Calculated properties

a-InGaZnO4, Zn atom (with a share of the trapped electrons; neighbours O at 1.96, 2.03 and 2.05 Å; nearest metal In at 2.67 Å; 1.94 Å from the defect) at an O vacancy holding one H (charge -1; as H on metal; the missing O was bonded to 1 In, 1 Ga and 1 Zn; nearest metals In at 1.8 Å, Zn at 1.9 Å, Ga at 2.1 Å, In at 2.7 Å and In at 3.5 Å) by r2SCAN (remark: a learned potential made the glass; it may ionize in a larger cell; metals trap two of the electrons, and in HSE06 such forms are almost never as stable as charge +1) -> excess s-electron population in the atomic sphere over that of the same atom in the absence of the defect 0.06